Computed values

Calculations on a Zn atom (bonded to 3 O; 3.77 Å from the defect) at interstitial H (charge +1; as a hydroxyl; nearest metals Zn at 2.3 Å, Zn at 2.5 Å, Zn at 2.5 Å, In at 2.6 Å and Ga at 2.7 Å) in amorphous mixed oxide of indium, gallium and zinc in the atomic proportions 1:1:4 with HSE06 on r2SCAN geometries (remark: such values missed their lab check; a learned potential made the glass) yield a ⁶⁷Zn NMR quadrupolar coupling parameter C_Q of 44.7 MHz.
With r2SCAN with semicore states, we obtain for a Zn atom (bonded to 4 O at 1.92 to 1.95 Å) in amorphous InGaZnO4 quenched at 3 K/ps (quenched sample no. 5, free of defects) (remark: such values missed their lab check; a learned potential made the glass) a ⁶⁷Zn NMR quadrupolar coupling parameter C_Q of 12.6 MHz.
With DFT-r2SCAN, we obtain for a Zn atom (bonded to 5 O; to 4 O without the defect; 3.58 Å from the defect) at an O vacancy holding two H (charge +2; as one H on metal and a hydroxyl; the missing O was bonded to 1 Ga and 3 Zn; nearest metals Ga at 1.7 Å, Zn at 2.1 Å, Zn at 2.2 Å, Zn at 2.7 Å and Ga at 3.0 Å) in amorphous mixed oxide of indium, gallium and zinc in the atomic proportions 1:3:2 (remark: such values missed their lab check; a learned potential made the glass; includes a lasting rearrangement of the glass) a ⁶⁷Zn NMR quadrupolar coupling parameter C_Q of 23.5 MHz and an asymmetry parameter η of the electric field gradient tensor of 0.78.
With DFT-r2SCAN, we obtain for a Zn atom (bonded to 3 O; 3.53 Å from the defect) at interstitial H (charge -1; as H on metal; nearest metals Zn at 1.7 Å, Zn at 1.7 Å, Zn at 2.9 Å, Ga at 3.0 Å and Zn at 3.3 Å) in amorphous In-Ga-Zn oxide (In:Ga:Zn = 1:3:6) (remark: such values missed their lab check; a learned potential made the glass; usually not the lowest form at this charge; includes a lasting rearrangement of the glass) a ⁶⁷Zn NMR quadrupolar coupling parameter C_Q of 57.2 MHz and an asymmetry parameter η of the electric field gradient tensor of 0.55.
Calculations on a Zn atom (bonded to 5 O; to 4 O without the defect; 1.87 Å from the defect) at an O vacancy (charge +2; the missing O was bonded to 2 Ga and 1 Zn; nearest metals Zn at 1.9 Å, Ga at 2.2 Å, Zn at 2.5 Å, Zn at 2.6 Å and Ga at 2.9 Å) in amorphous mixed oxide of indium, gallium and zinc in the atomic proportions 1:1:2 with LAK on r2SCAN geometries (remark: such values missed their lab check; a learned potential made the glass; includes a lasting rearrangement of the glass) yield a ⁶⁷Zn NMR quadrupolar coupling parameter C_Q of 16.9 MHz.
Calculations on a Zn atom (bonded to 4 O; 3.66 Å from the defect) at interstitial H (charge -1; as a hydroxyl; nearest metals Ga at 2.4 Å, In at 2.6 Å, In at 2.7 Å, Zn at 3.3 Å and In at 3.6 Å) in amorphous In-Ga-Zn oxide (In:Ga:Zn = 3:1:2) with HSE06 on r2SCAN geometries (remark: such values missed their lab check; a learned potential made the glass; it may ionize in a larger cell; metals trap two of the electrons, and in HSE06 such forms are almost never as stable as charge +1) yield a ⁶⁷Zn NMR quadrupolar coupling parameter C_Q of 24.7 MHz.
With LAK on r2SCAN geometries, we obtain for a Zn atom (bonded to 4 O; 3.00 Å from the defect) at an O vacancy (charge 0; the missing O was bonded to 3 In; nearest metals In at 1.8 Å, In at 1.9 Å, In at 2.7 Å, Zn at 3.0 Å and Zn at 3.3 Å) in amorphous In-Zn oxide (In:Zn = 1:1) (remark: such values missed their lab check; a learned potential made the glass) a ⁶⁷Zn NMR quadrupolar coupling parameter C_Q of 24.4 MHz.
With LAK on r2SCAN geometries, we obtain for a Zn atom (bonded to 4 O; 3.33 Å from the defect) at an O vacancy holding one H (charge -1; as H on metal; the missing O was bonded to 1 Ga and 3 Zn; nearest metals Zn at 1.4 Å, Zn at 1.9 Å, Zn at 2.0 Å, Ga at 2.3 Å and Zn at 3.3 Å) in Ga-Zn-O in the amorphous phase (Ga:Zn at. ratio 1:5) (remark: such values missed their lab check; a learned potential made the glass; it may ionize in a larger cell; metals trap two of the electrons, and in HSE06 such forms are almost never as stable as charge +1) a ⁶⁷Zn NMR quadrupolar coupling parameter C_Q of 24.4 MHz.